We ran DD-RSH-CAM + a hydrogenic model with r²SCAN's band mass on Au in an interstitial position in greenockite (cadmium sulfide) (remark: a lower state may be missing; spin-orbit coupling matters here, and is left out; less sure for a partly filled d or f shell; this method missed its lab check) and found that its transition level ε(+1/0) measured from the VBM is 2.78 eV and its transition level ε(+1/0) measured down from the CBM is 0.03 eV.
When a single Fe adatom on monolayer 1T-SnS2 (including any reaction with the surface) is calculated with r²SCAN+rVV10 (remark: this method missed its lab check; it reacts with the surface, and a lower structure may well be missing), the binding energy relative to the free atom (positive = bound) is 3.70 eV.
When a Zn atom (bonded to 4 O; 3.80 Å from the defect) at an O vacancy holding one H (charge -1; as H on metal; the missing O was bonded to 2 Ga and 1 Zn; nearest metals Ga at 1.5 Å, Ga at 1.7 Å, Zn at 2.1 Å, Zn at 3.2 Å and Zn at 3.4 Å) in amorphous indium gallium zinc oxide with an atomic ratio of In:Ga:Zn = 1:1:2 is calculated with LAK on r²SCAN geometries (remark: such values missed their lab check; a learned potential made the glass; metals trap two of the electrons, and in HSE06 such forms are almost never as stable as charge +1), the QCC C_Q for Zn-67 is -36.5 MHz.
We ran LAK with a full core hole on r²SCAN geometries on an O atom (neighbours Ga at 1.83 Å (which has 4 O), Zn at 1.93 Å (4 O), In at 2.16 Å (5 O)) in amorphous indium gallium zinc oxide with an atomic ratio of In:Ga:Zn = 3:1:1 (defect-free, quenched sample 6, 1 eV broadening, energy scale calibrated to ZnO's measured peak) (remark: such values missed their lab check; a learned potential made the glass) and found that its leading-edge position of the O K-edge XAS at σ_abs = 0.25 Mb is 531.77 eV, its spectral centroid Ec of the oxygen K-edge absorption in the range 528 to 548 eV is 538.70 eV, its energy position of peak 1 of 2 in the O K-edge X-ray absorption near-edge structure is 534.3 eV and its photon energy of O K-edge absorption peak 2 of 2 is 538.1 eV.
We ran r2SCAN on Br in an interstitial position in hexagonal pentatitanium trisilicide (space group P63/mcm) (most stable site, Br next to 6 Ti) and found that its shortest Br-Ti interatomic distance is 2.46 angstrom and its distance between the Br atom and the closest Ti site of the perfect lattice is 2.26 angstrom.
We ran B3LYP-D4/C-PCM on the intermediate in the aqueous cleavage of the Si-C bond of Si(OH)2F-CH3 (a cluster model of a low-k organosilicate) by F⁻ with NH4⁺ (3 further explicit waters, etchant at 1 mol/L, its parts already together, associative path; at this point: adduct) and found that its Si–C distance to the leaving group is 1.870 angstrom.
We ran r2SCAN on an O atom (bonded to 1 In, 1 Ga and 2 Zn; 2.73 Å from the defect) at an O vacancy with one H 3.9 Å away (charge -1; as H on metal; the missing O was bonded to 1 In, 2 Ga and 1 Zn; the metals nearest to the vacant site are Ga at 1.8 Å, In at 2.0 Å, In at 2.2 Å, Zn at 2.5 Å and In at 3.2 Å) in amorphous indium gallium zinc oxide with an atomic ratio of In:Ga:Zn = 1:2:1 (remark: such values missed their lab check; a learned potential made the glass; the structure isn't a minimum in HSE06; metals trap two of the electrons, and in HSE06 such forms are almost never as stable as charge +1) and found that its ¹⁷O quadrupole coupling constant (C_Q) is -2.29 MHz and its η (EFG) is 0.62.
When an F atom (bonded to Nb; F-Nb 1.84 Å) of intact adsorbed NbF5 on Cu(111) (clean surface) (coverage 1.14 per nm²) is calculated with PBEsol ΔSCF on r²SCAN+rVV10 geometries (remark: its lab check passed, but had no case like this; a charge-transfer final state, so the main line may lie higher), the F 1s binding energy (referenced to the Fermi level, calibrated to one measured line) is 685.41 eV.
When the reaction HF(g) → HF(surface, split or whole) on GaN(10-10), with one F on each top Ga and one H on each top N, after adsorbing 1.0 HF per nm² (0.99 nm² cell) is calculated with rev-vdW-DF2//r²SCAN+rVV10 (remark: not checked against measurements), the mean reaction energy between zero coverage and this coverage is -0.50 eV.
We ran r²SCAN on HSE06 geometries on a Ru substitutional on Al in wurtzite aluminum nitride (charge -1, spin 1, about C3v symmetry, nucleus: Al with 4 N at 1.82 to 1.90 Å, 3.15 Å from the atom with the most spin, mean of 6 alike) (remark: the ground state is unsure; the isotropic part lacks core polarization) and found that its ²⁷Al isotropic hyperfine coupling constant is 6.27 MHz and its b(²⁷Al) = (A∥ − A_iso)/2 is -0.61 MHz.
When one He atom on a free-standing hexagonal BN monolayer with two adjacent atoms missing (at the transition state for passing through) is calculated with rev-vdW-DF2 on r²SCAN+rVV10 geometries, the size of the largest atomic magnetic moment antiparallel to the main moment, integrated over its PAW sphere is 0.61 Bohr magnetons and the μ_max (PAW sphere) is 0.61 Bohr magnetons.
When Cl on C's site next to Mg on Si's site in 4H-SiC (space group P63mc) (in its lowest form at each charge) is calculated with HSE06 (remark: not checked against measurements), the relaxation volume for q = -1, EF at the VBM is 17.8 Å3, the charge-state -1 relaxation volume, Fermi level pinned to the conduction band edge is 17.5 Å3, the formation energy shift per percent of tensile biaxial (001) strain, q = -1, at EF = EV is -443 meV/%, the minimum ∂E_form/∂ε over orientations, uniaxial tension along [100] with lateral relaxation, charge state -1, Fermi level at Ev is -232 meV/% and the upper limit over orientations of the formation energy vs. tensile strain slope, uniaxial stress along [100], charge -1, Fermi energy at the valence band edge is -134 meV/%.
We ran r²SCAN+rVV10 on the ligand transfer O* + GeF4 → O-GeF3* + F*, which hands F to a top Hf atom (originally bonded to 6 O) on pristine monoclinic HfO2(-111) (1.31 nm² cell) (remark: not checked against measurements) and found that its reactant adsorption energy before reaction (negative means binding) is -2.90 eV and its product energy with respect to the separated reactants is -2.74 eV.
When a surface Ti atom (bonded to H and 5 N; 0.1 Å above the adsorbate-free surface's top heavy atom) beside the adsorbed product of the step H2S → SH* + H* (H2S dissociates at a bond to H) on TiN(100) (clean surface) (coverage 0.86 per nm²) is calculated with RPBE ΔSCF on r²SCAN+rVV10 geometries (remark: its lab check passed, but had no case like this; its calibration, in a metal, may not carry over; the product may have lower forms), the Ti 2p3/2 binding energy (referenced to the Fermi level, calibrated to one measured line) is 454.94 eV.
When the band of the bend of OH bonded to Ga and Mo (one mode per cell) at the reacting site before the step O-MoO2Cl* + H2O → O-MoO2(OH)* + HCl (earlier: MoO2Cl2 binds at O-H and loses Cl as HCl) on a-InGaZnO4 with 6.9 surface OH sites per nm² (1.2 nm² cell) is calculated with PBEsol (remark: such values missed their lab check in r2SCAN+rVV10; one small patch, and a learned potential made the glass), the harmonic vibrational frequency is 865 cm-1.
We ran RPBE on r²SCAN geometries on Co diffusion via vacancies in cubic ruthenium monosilicide (space group Pm-3m) (on Ru's site, paired with a vacancy of Ru) (remark: the same calculation in r2SCAN missed its lab check; an upper bound) and found that its activation energy for diffusion with a frozen-in vacancy concentration is 3.28 eV.
We ran rev-vdW-DF2 on an ordered monolayer of the carboxylic acid C7H6O2 (R-COOH → RCOO* + H*, R = phenyl, H* on a surface anion) on adsorbate-free wurtzite-structure ZnO(10-10) (2.39 molecules per nm², 2 per cell) (remark: not checked against measurements) and found that its average reaction energy per adsorbate (uncoated surface and gas as reference, negative = favourable) is -2.58 eV and its reaction energy per unit area relative to the uncoated surface and gas-phase molecules (negative = favorable) is -6.1 eV/nm².
We ran LAK on r²SCAN geometries on an O atom (bonded to 2 In and 1 Ga; 3.73 Å from the defect) at an O vacancy holding one H (charge -1; as H on metal; the missing O was bonded to 3 In and 1 Ga; nearest metals Ga at 1.8 Å, In at 2.2 Å, In at 2.4 Å, In at 2.7 Å and Ga at 2.8 Å) in amorphous indium gallium oxide with an atomic In:Ga ratio of 1:2 (remark: such values missed their lab check; a learned potential made the glass; metals trap two of the electrons, and in HSE06 such forms are almost never as stable as charge +1; includes a lasting rearrangement of the glass) and found that its ¹⁷O quadrupole coupling constant (C_Q) is 5.99 MHz.
We ran LAK on r²SCAN geometries on an O atom (bonded to 3 Ga; 3.23 Å from the defect) at an O vacancy (charge 0; the missing O was bonded to 2 Ga and 1 Zn; nearest metals Ga at 1.5 Å, Ga at 1.6 Å, Zn at 3.3 Å, Ga at 3.3 Å and Ga at 3.5 Å) in amorphous gallium zinc oxide with an atomic Ga:Zn ratio of 2:1 (remark: such values missed their lab check; a learned potential made the glass; the sign means little, as η is near 1) and found that its ¹⁷O quadrupole coupling constant (C_Q) is -4.39 MHz.
When thermal ALD of TiSi2 on Si-terminated C49-TiSi2(021) (axes a < c < b) from Ti(N(CH3)2)3Cp, then SiH2I2 (doses: 10 Pa for 2 s then 100 Pa for 10 s, with 5 s purges) is calculated with a mean-field microkinetic model on optB88-vdW//rev-vdW-DF2 (worse than guessing on published processes) (remark: this model missed its lab check; the model has no sink for the precursor's carbon, so any that stays limits growth; some by-products' volatility is assumed; no growth of TiSi2, with solid Si3N4 favoured; that may be false, as this functional puts deposition too far uphill), the net growth per cycle (GPC) of Si at 200 °C is 0.00 atoms/nm², the net growth per cycle (GPC) of Ti at 200 °C is 0.00 atoms/nm², the net growth per cycle (GPC) of Si at 300 °C is 0.00 atoms/nm² and the net growth per cycle (GPC) of Ti at 300 °C is 0.00 atoms/nm².
When a Ni substitutional on Cd in zinc-blende cadmium telluride (space group F-43m) (net spin 2 μB at charge 0 and 1 μB at charge -1) is calculated with HSE06 (remark: such energies were too low in their lab check), the photon energy of vertical emission on electron capture at charge 0, if radiative is 0.24 eV, the optical ionization energy (vertical) for electron detrapping from charge -1 is 0.57 eV, the classical (Franck-Condon) emission energy for radiative hole capture at charge -1 is 0.94 eV and the optical ionization energy (vertical) for hole detrapping from charge 0 is 1.27 eV.
We ran transition-state theory on r²SCAN+rVV10 on a single Co adatom on Al(111) with Zr in a quarter of its top layer (remark: not checked against measurements; the adatom is metastable, as it's lower once it enters or rearranges the surface; functionals disagree on its spin; the added element's arrangement is assumed) and found that its rate constant k_hop(25 °C) per path, easiest direction is 7e+07 s⁻¹, its rate constant k_hop(100 °C) per path, easiest direction is 6.8e+08 s⁻¹, its rate constant k_hop(250 °C) per path, easiest direction is 9.1e+09 s⁻¹ and its rate constant k_hop(400 °C) per path, easiest direction is 3.8e+10 s⁻¹.
When an O atom (bonded to 1 In and 2 Zn; 3.08 Å from the defect) at an O vacancy (charge 0; the missing O was bonded to 1 In and 2 Zn; nearest metals Zn at 1.7 Å, In at 1.8 Å, Zn at 2.3 Å, Zn at 3.4 Å and Zn at 3.5 Å) in amorphous indium zinc oxide with an atomic In:Zn ratio of 1:1 is calculated with LAK on r²SCAN geometries (remark: such values missed their lab check; a learned potential made the glass; the structure isn't a minimum in HSE06), the ¹⁷O quadrupole coupling constant (C_Q) is 4.45 MHz.
We ran r²SCAN molecular dynamics on a recoiling Al atom in AlAs (space group F-43m) (bonded to 4 As, 144-atom cell at 0 K, kicked along [1 1 0.17], 28° from pointing at a bonded neighbour, on a line that passes 0.5 Å from the Al atom 4.0 Å ahead) and found that its peak displacement of the struck atom (17.2 eV recoil) is 5.20 angstrom.
When a Cu substitutional on Zr in monoclinic zirconia (charge -1, atom: O with 3 Zr at 2.04 to 2.18 Å, 3.1 Å from the defect) is calculated with PBEsol ΔSCF on r²SCAN geometries (remark: such values missed their lab check; the ground state's spin is unsure), the O 1s BE shift referenced to the same crystallographic site in the pristine host is -0.89 eV and the O 1s core-level shift with respect to the site-averaged pristine bulk value is -0.67 eV.
When Be-doped Σ5 (210)[001] symmetric tilt grain boundary of bcc Mo (one solute atom per 0.89 nm²) is calculated with r2SCAN (remark: only its sign was checked against measurements), the free-surface minus interface segregation energy per solute atom (Rice-Wang, negative = embrittling), with the most stable site on either fracture surface is 0.00 eV and the ΔW_sep (solute at its lowest-energy fracture-surface site) is 0.00 J/m2.
We ran HSE06 on r²SCAN geometries on an O atom (neighbours Ga at 1.84 Å (which has 4 O), Zn at 1.99 Å (3 O), Ga at 2.17 Å (5 O), Zn at 2.24 Å (3 O); 2.89 Å from the defect) at an O vacancy holding one H (charge -1; as H on metal; the missing O was bonded to 1 Ga and 2 Zn; nearest metals Ga at 1.7 Å, Zn at 2.0 Å, Zn at 2.3 Å, Zn at 2.8 Å and Ga at 3.6 Å) in amorphous gallium zinc oxide with an atomic Ga:Zn ratio of 1:1 (remark: such values missed their lab check; a learned potential made the glass; it may ionize in a larger cell; metals trap two of the electrons; the sign means little, as η is near 1) and found that its ¹⁷O quadrupole coupling constant (C_Q) is -2.12 MHz and its η (EFG) is 0.90.
We ran PBEsol on the 8-formula-unit PbTiO3 perovskite supercell with 6 Zr substituted for Ti (one quasi-random cell, stress-free, space group Cc, pseudocubic axes a ≤ b ≤ c) (remark: not checked against measurements; includes local shifts around the defects) and found that its mean Ti polar displacement ⟨ua⟩ is 0.139 angstrom, its polar displacement parallel to b averaged over titanium sites is 0.139 angstrom and its c component of the average Ti polar displacement is 0.245 angstrom.
We ran PBEsol on O diffusion along the coincidence interface of Ru(0001) with TiN(001) (matched at 16:11 surface cells, rotated by 4.3°, TiN strained by 3.1% and -0.2%) (remark: the same calculation in r2SCAN missed its lab check; an idealized interface) and found that its Q along [2-1-10] (formation + migration) is 1.86 eV, its Q along [01-10] (formation + migration) is 1.86 eV, its activation energy difference relative to bulk diffusion, along the easiest direction is 0.82 eV and its minimum Qgb plus segregation energy, relative to lattice diffusion is -1.44 eV.
When the Cu impurity on the (111) surface of cubic iridium (space group Fm-3m) (unreconstructed, with the B step (close-packed, with a triangular microfacet), on the vicinal (332) surface with terraces 12.5 Å wide, one Cu per 8.1 Å of step, with Cu as an adatom on the terrace, in an hcp hollow) is calculated with PBEsol (remark: not checked against measurements; on a coarse k-mesh), the relative energy ΔE with respect to the preferred terrace adatom site is 0.03 eV.
We ran HSE06 on r²SCAN geometries on a Ga atom (bonded to 5 O at 1.84 to 2.12 Å) in amorphous indium gallium zinc oxide with an atomic ratio of In:Ga:Zn = 1:4:1 (defect-free, quenched sample 6) (remark: such values missed their lab check; a learned potential made the glass; the sign means little, as η is near 1) and found that its ⁷¹Ga quadrupolar coupling constant C_Q is 16.6 MHz.
When vanadium diffusion via vacancies in cubic ScAl (space group Pm-3m) (on Al's site, paired with a vacancy of Al) is calculated with optB86b-vdW on r²SCAN geometries (remark: not checked against measurements), the impurity–vacancy binding energy (positive if attractive) is -0.09 eV.